First-principles data

r2SCAN predicts that Lu3Si5 on Si(001), with segregated S has an interface energy per unit area of 0.53 J/m2.